Calculated properties

| compound | system | method | remark | result |
|---|---|---|---|---|
| gas-phase ligand-exchange reaction W(CH$_3$)$_3$Cl$_3$ + Al(CH$_3$)$_3$ → W(CH$_3$)$_4$Cl$_2$ + Al(CH$_3$)$_2$Cl | - | transition-state theory with Eckart tunneling on ωB97M-V//ωB97X-D3(BJ) | not checked against measurements; overstated, as the saddle lies below the reactants | base-10 logarithm of the limiting high-pressure rate constant k$_∞$ in cm³ molecule⁻¹ s⁻¹ at 100 °C -12.2; base-10 logarithm of the limiting high-pressure rate constant k$_∞$ in cm³ molecule⁻¹ s⁻¹ at 200 °C -13.0; base-10 logarithm of the limiting high-pressure rate constant k$_∞$ in cm³ molecule⁻¹ s⁻¹ at 300 °C -13.5; base-10 logarithm of the limiting high-pressure rate constant k$_∞$ in cm³ molecule⁻¹ s⁻¹ at 400 °C -13.8 |
| gas-phase reaction Ru(tmm)(CO)2 + C6H5OH → RuH(OC6H5)(tmm)(CO)2 | second reactant: a molecular model of a phenolic hydroxyl; surface modeled: an oxidised carbon mask, or a resist; tmm: trimethylenemethane | transition-state theory with Eckart tunneling on ωB97M-V//ωB97X-D3(BJ) | not checked against measurements; in ωB97M-V at 300 °C it's limited by the product's own Gibbs energy, so only an upper bound; a species has a lower, rearranged form; a lower saddle may exist; needs a change of spin, so may be far slower; the path was sought to a higher form of the product, so it may be slower; a species is a high-lying triplet, not what would really form | log10 k (k in cm³ molecule⁻¹ s⁻¹, 100 °C, singlet path, high-pressure limit) -34.1; log10 k (k in cm³ molecule⁻¹ s⁻¹, 200 °C, singlet path, high-pressure limit) -29.9; log10 k (k in cm³ molecule⁻¹ s⁻¹, 300 °C, singlet path, high-pressure limit) -27.0; log10 k (k in cm³ molecule⁻¹ s⁻¹, 400 °C, singlet path, high-pressure limit) -25.0 |
| gas-phase reaction between Nb(CH$_3$)$_3$Cl$_2$ and SiF$_2$ yielding the insertion product Nb(SiF$_2$CH$_3$)(CH$_3$)$_2$Cl$_2$ | - | transition-state theory with Eckart tunneling on CCSD(T)//ωB97X-D3(BJ) | the same calculation in ωB97M-V missed its lab check on rates; overstated, as the saddle lies below the reactants; may be far slower at low pressure; its basis overbinds saddles with such heavy atoms, so the barrier is probably too low | base-10 logarithm of the limiting high-pressure rate constant k$_∞$ in cm³ molecule⁻¹ s⁻¹ at 100 °C -13.4; base-10 logarithm of the limiting high-pressure rate constant k$_∞$ in cm³ molecule⁻¹ s⁻¹ at 200 °C -13.4; base-10 logarithm of the limiting high-pressure rate constant k$_∞$ in cm³ molecule⁻¹ s⁻¹ at 300 °C -13.4; base-10 logarithm of the limiting high-pressure rate constant k$_∞$ in cm³ molecule⁻¹ s⁻¹ at 400 °C -13.4 |
| protonolysis reaction TaI$_5$(g) + CH$_3$CH$_2$OH(g) → Ta(CH$_3$CH$_2$O)I$_4$(g) + HI(g) | - | transition-state theory with Eckart tunneling on PW6B95-D3(BJ)//ωB97X-D3(BJ) | the same calculation in ωB97M-V missed its lab check on rates | base-10 logarithm of the limiting high-pressure rate constant k$_∞$ in cm³ molecule⁻¹ s⁻¹ at 100 °C -14.2; base-10 logarithm of the limiting high-pressure rate constant k$_∞$ in cm³ molecule⁻¹ s⁻¹ at 200 °C -14.3; base-10 logarithm of the limiting high-pressure rate constant k$_∞$ in cm³ molecule⁻¹ s⁻¹ at 300 °C -14.4; base-10 logarithm of the limiting high-pressure rate constant k$_∞$ in cm³ molecule⁻¹ s⁻¹ at 400 °C -14.4 |
| the gas-phase silylation MoH2(EtCp)2 + SiH4 → MoH2(EtCp)(SiH3) + EtCpH | EtCpH: 1-ethylcyclopentadiene | transition-state theory with Eckart tunneling on ωB97M-V//ωB97X-D3(BJ) | not checked against measurements; part of the path wasn't followed, so the barrier may be higher; needs a change of spin, so may be far slower | log10 k (k in cm³ molecule⁻¹ s⁻¹, 100 °C, singlet path, high-pressure limit) -40.7; log10 k (k in cm³ molecule⁻¹ s⁻¹, 200 °C, singlet path, high-pressure limit) -33.5; log10 k (k in cm³ molecule⁻¹ s⁻¹, 300 °C, singlet path, high-pressure limit) -29.8; log10 k (k in cm³ molecule⁻¹ s⁻¹, 400 °C, singlet path, high-pressure limit) -27.3 |
| the gas-phase protolysis Nb((CH3)3CN)(N(CH3)2)3 + CH3CH(CH3)OH → Nb(CH3CH(CH3)O)((CH3)3CN)(N(CH3)2)2 + HN(CH3)2 | - | transition-state theory with Eckart tunneling on r2SCAN-D4//ωB97X-D3(BJ) | the same calculation in ωB97M-V missed its lab check on rates; overstated, as the saddle lies below the reactants | base-10 logarithm of the limiting high-pressure rate constant k$_∞$ in cm³ molecule⁻¹ s⁻¹ at 100 °C -11.7; base-10 logarithm of the limiting high-pressure rate constant k$_∞$ in cm³ molecule⁻¹ s⁻¹ at 200 °C -12.6; base-10 logarithm of the limiting high-pressure rate constant k$_∞$ in cm³ molecule⁻¹ s⁻¹ at 300 °C -13.2; base-10 logarithm of the limiting high-pressure rate constant k$_∞$ in cm³ molecule⁻¹ s⁻¹ at 400 °C -13.6 |
| the gas-phase oxidative addition TaHCp2 + NH3 → TaH2(NH2)Cp2 | - | transition-state theory with Eckart tunneling on PBE0-D3(BJ)//ωB97X-D3(BJ) | the same calculation in ωB97M-V missed its lab check on rates; needs a change of spin, so may be far slower; another path, which needs no crossing of spins, may set the rate; may be far slower at low pressure; strong spin-orbit coupling is left out | log10 k (k in cm³ molecule⁻¹ s⁻¹, 100 °C, singlet path, high-pressure limit) -17.5; log10 k (k in cm³ molecule⁻¹ s⁻¹, 200 °C, singlet path, high-pressure limit) -16.8; log10 k (k in cm³ molecule⁻¹ s⁻¹, 300 °C, singlet path, high-pressure limit) -16.2; log10 k (k in cm³ molecule⁻¹ s⁻¹, 400 °C, singlet path, high-pressure limit) -15.8 |
| gas-phase abstraction MoCp2Cl2 + CH3 → MoCp2Cl + CH3Cl | - | transition-state theory with Eckart tunneling on r2SCAN-D4//ωB97X-D3(BJ) | not checked against measurements | base-10 logarithm of the limiting high-pressure rate constant k$_∞$ in cm³ molecule⁻¹ s⁻¹ at 100 °C -17.3; base-10 logarithm of the limiting high-pressure rate constant k$_∞$ in cm³ molecule⁻¹ s⁻¹ at 200 °C -16.5; base-10 logarithm of the limiting high-pressure rate constant k$_∞$ in cm³ molecule⁻¹ s⁻¹ at 300 °C -15.9; base-10 logarithm of the limiting high-pressure rate constant k$_∞$ in cm³ molecule⁻¹ s⁻¹ at 400 °C -15.6 |
| gas-phase insertion Pt(MeCp)(CH3)3 + GeH2 → Pt(GeH2CH3)(MeCp)(CH3)2 | - | transition-state theory with Eckart tunneling on r2SCAN-D4//ωB97X-D3(BJ) | the same calculation in ωB97M-V missed its lab check on rates; part of the path wasn't followed, so the barrier may be higher; overstated, as the saddle lies below the reactants; may be far slower at low pressure | base-10 logarithm of the limiting high-pressure rate constant k$_∞$ in cm³ molecule⁻¹ s⁻¹ at 100 °C -9.6; base-10 logarithm of the limiting high-pressure rate constant k$_∞$ in cm³ molecule⁻¹ s⁻¹ at 200 °C -9.8; base-10 logarithm of the limiting high-pressure rate constant k$_∞$ in cm³ molecule⁻¹ s⁻¹ at 300 °C -10.3; base-10 logarithm of the limiting high-pressure rate constant k$_∞$ in cm³ molecule⁻¹ s⁻¹ at 400 °C -10.7 |
| the gas-phase protolysis Si(CH3)3(OH) + H2O → Si(CH3)2(OH)2 + CH4 | - | transition-state theory with Eckart tunneling on ωB97M-V//ωB97X-D3(BJ) | this method missed its lab check on rates | base-10 logarithm of the limiting high-pressure rate constant k$_∞$ in cm³ molecule⁻¹ s⁻¹ at 100 °C -39.0; base-10 logarithm of the limiting high-pressure rate constant k$_∞$ in cm³ molecule⁻¹ s⁻¹ at 200 °C -34.0; base-10 logarithm of the limiting high-pressure rate constant k$_∞$ in cm³ molecule⁻¹ s⁻¹ at 300 °C -30.6; base-10 logarithm of the limiting high-pressure rate constant k$_∞$ in cm³ molecule⁻¹ s⁻¹ at 400 °C -28.2 |
| gas-phase ligand exchange Cu(iPr-amd) + SiH2Cl2 → CuH + SiHCl2N(C(CH3)(NCH(CH3)2))(CH(CH3)2) | iPr-amd: N,N'-diisopropylacetamidinate | transition-state theory with Eckart tunneling on r2SCAN-D4//ωB97X-D3(BJ) | not checked against measurements; overstated, as the saddle lies below the reactants | base-10 logarithm of the limiting high-pressure rate constant k$_∞$ in cm³ molecule⁻¹ s⁻¹ at 100 °C -11.2; base-10 logarithm of the limiting high-pressure rate constant k$_∞$ in cm³ molecule⁻¹ s⁻¹ at 200 °C -12.2; base-10 logarithm of the limiting high-pressure rate constant k$_∞$ in cm³ molecule⁻¹ s⁻¹ at 300 °C -12.9; base-10 logarithm of the limiting high-pressure rate constant k$_∞$ in cm³ molecule⁻¹ s⁻¹ at 400 °C -13.3 |
| the gas-phase oxidative addition CuCp + HCl → CuHCpCl | - | transition-state theory with Eckart tunneling on PW6B95-D3(BJ)//ωB97X-D3(BJ) | the same calculation in ωB97M-V missed its lab check on rates; needs a change of spin, so may be far slower; may be far slower at low pressure; a path in another spin may be far faster | log10(k$_∞$/cm³ molecule⁻¹ s⁻¹) at 100 °C on the triplet surface -31.2; log10(k$_∞$/cm³ molecule⁻¹ s⁻¹) at 200 °C on the triplet surface -27.0; log10(k$_∞$/cm³ molecule⁻¹ s⁻¹) at 300 °C on the triplet surface -24.3; log10(k$_∞$/cm³ molecule⁻¹ s⁻¹) at 400 °C on the triplet surface -22.3 |